Q: What does detailed balance with unit sticking on r²SCAN+rVV10//rev-vdW-DF2 give for Mo((CH3)3CN)2(N(CH3)2)2 adsorbed on Mo(321) (remark: the same calculation in rev-vdW-DF2 missed its lab check on binding energies; some starts fell apart, so it may be short-lived)?
A: The log10 of the desorption rate constant in s⁻¹ (200 °C) is -33.8, the log10 of the desorption rate constant in s⁻¹ (300 °C) is -23.9 and the log10 of the desorption rate constant in s⁻¹ (400 °C) is -16.9.

Q: What does detailed balance with unit sticking on r²SCAN+rVV10//rev-vdW-DF2 give for atomic Cl adsorbed on Si-terminated hexagonal MoSi2(10-11) (remark: the same calculation in rev-vdW-DF2 missed its lab check on binding energies)?
A: The log10 of the desorption rate constant in s⁻¹ (200 °C) is -24.7, the log10 of the desorption rate constant in s⁻¹ (300 °C) is -17.9 and the log10 of the desorption rate constant in s⁻¹ (400 °C) is -13.1.